1. β-Si₃N₄, Hg atom occupying a Si lattice site (HgSi), charge -3, spin 1/2, about Cs symmetry, nucleus: Hg with 3 N at 2.21 to 2.42 Å, part of the defect and with the most spin: r2SCAN on HSE06 geometries (remark: this charge is never the stable one; the isotropic part lacks core polarization) isotropic ¹⁹⁹Hg hyperfine coupling a 20493 MHz, anisotropic ¹⁹⁹Hg hyperfine constant b (A∥ = a + 2b) 128 MHz